Calculated properties

We ran r²SCAN molecular dynamics on the recoil ejection of HfF2 from the surface of m-HfO₂(1̄11) (bare, then O exchanged for 2 F, 10.7/nm²) (HfF₂ recoiling as a unit along the outward normal, bound to the surface by 4 Hf–F bonds, its Hf initially 1.63 Å below the uppermost atom, 1.31 nm² supercell at 0 K) (remark: not checked against measurements; may be off, as the trajectory didn't conserve energy well) and found that its estimated outward kinetic energy of the ejected HfF₄ after a recoil of 10.88 eV is 2.48 eV.